## hydroxylated anatase TiO2(001) at a terminal OH coverage of 4.7 nm⁻², surface Ti atom (bonded to 6 O; 1.5 Å below the adsorbate-free surface's top heavy atom) beside the adsorbed product of the step O-H* + MoO2Cl2 → O-MoO2Cl* + HCl, surface coverage 0.78 nm⁻²
r2SCAN ΔSCF on r2SCAN+rVV10 geometries results
remark: its lab check passed, but had no case like this; the real surface's full reconstruction is left out; the product may have lower forms; less sure for a transition metal in a compound
EB(Ti 2p3/2) − EB(substrate Ti 2p3/2): -0.01 eV
initial-state part of BE(Ti 2p3/2) − BE(substrate Ti 2p3/2): -0.12 eV